{"formula": "rutile VO2", "case": "(100) slab, t_film = 11.3 Å", "xc": "DFT-PBEsol", "net magnetic moment [μB/atom]": 0.33}
{"formula": "Na4Li2MnCl8", "sg": "I4/mmm", "xc": "DFT-HSE06", "net magnetic moment [μB/atom]": 0.33}
{"formula": "Ag", "case": "(111) thin film, t ≈ 7 Å, outermost Ag atoms replaced with Co", "xc": "DFT-PBEsol", "net magnetic moment [μB/atom]": 1.31}
{"formula": "NdOI", "sg": "P4/nmm", "xc": "r2SCAN+D3(BJ)", "net magnetic moment [μB/atom]": 1.00}
{"formula": "Sr2MnO4", "sg": "I4/mmm", "case": "(001) surface, 12.5 Å film", "xc": "DFT-r2SCAN", "remark": "not the ground state", "net magnetic moment [μB/atom]": 0.43}
{"formula": "Na3MnCAsO7", "sg": "P21/m", "xc": "DFT-HSE06", "net magnetic moment [μB/atom]": 0.38}
{"formula": "MnSeO3", "sg": "Pnma", "case": "(100) slab, t_film = 12.0 Å", "xc": "DFT-HSE06", "remark": "not the ground state", "net magnetic moment [μB/atom]": 1.00}
{"formula": "2H-BaMnO3", "sg": "P63/mmc", "case": "(11-20) surface, 8.6 Å film", "xc": "DFT-PBEsol", "remark": "not the ground state", "net magnetic moment [μB/atom]": 0.58}
{"formula": "Heusler MnAu2Al", "case": "(110) slab, t_film = 4.5 Å", "xc": "DFT-PBE", "net magnetic moment [μB/atom]": 1.15}
{"formula": "SmScIr4", "sg": "F-43m", "xc": "DFT-PBEsol", "net magnetic moment [μB/atom]": 0.86}
{"formula": "L12 Ni3Fe", "sg": "Pm-3m", "case": "(111) slab, t_film = 8.2 Å", "xc": "DFT-PBE", "net magnetic moment [μB/atom]": 1.19}
{"formula": "CrMnAlSb", "sg": "P21", "case": "(001) slab, t_film = 5.0 Å", "xc": "optB88-vdW", "net magnetic moment [μB/atom]": 1.65}
{"formula": "CrPSe4", "sg": "C2/m", "xc": "DFT (LDA)", "net magnetic moment [μB/atom]": 0.49}
{"formula": "IrCo2Ni", "sg": "Pmmm", "xc": "revPBE", "remark": "not the ground state", "net magnetic moment [μB/atom]": 1.05}
{"formula": "CoCu2", "case": "(0001) thin film, slab thickness ca. 13 Å, Miller indices {111} in the underlying cubic lattice, Au substitution at the outermost Cu positions", "xc": "DFT (LDA)", "net magnetic moment [μB/atom]": 0.55}
{"formula": "Fe4Co6AlGa", "sg": "I4/mmm", "xc": "DFT-PBEsol", "net magnetic moment [μB/atom]": 1.62}